Computed values

Electrons in AlAgCaF6 (P-31c) was studied in HSE06 + spin-orbit coupling, where its Seebeck coefficient at 300 K (doping 1e+18 per cm³) equals -429 μV/K, its Seebeck coefficient at 300 K (doping 1e+19 per cm³) equals -235 μV/K and its Seebeck coefficient at 300 K (doping 1e+20 per cm³) equals -78 μV/K. Holes in ZnBaF4 (Cmc2_1) was studied in HSE06 + spin-orbit coupling, where its Seebeck coefficient at 300 K (doping 1e+18 per cm³) equals 812 μV/K, its Seebeck coefficient at 300 K (doping 1e+19 per cm³) equals 614 μV/K, its Seebeck coefficient at 300 K (doping 1e+20 per cm³) equals 415 μV/K and its Seebeck coefficient at 300 K (doping 1e+21 per cm³) equals 216 μV/K.